Compound & Symmetry & Theory & Volume [Å³/atom] \\
\hline
orthorhombic Cu$_2$SiSe$_3$ & Imm2 & optB86b-vdW & 21.0 \\
LiAgMgSiSe3Te & P1 & r2SCAN+SOC & 25.7 \\
tetragonal KSrHf$_2$O$_6$ & P4/mmm & DFT-HSE06 & 14.2 \\
tetragonal BeCN$_2$ & I$\bar{4}$m2 & DFT-PBEsol & 9.4 \\
tetragonal Pd$_6$Au$_2$CdAg$_3$ & I4mm & r2SCAN+rVV10 & 15.9 \\
hexagonal ordered RbCuSe$_{0.5}$Te$_{0.5}$ & P$\bar{6}$m2 & DFT-HSE06 & 29.5 \\
orthorhombic Lu$_4$Se$_3$O$_4$ & Amm2 & DFT-PBEsol & 16.7 \\
In3Al2As2Sb3 & Imm2 & DFT-PBEsol & 29.7 \\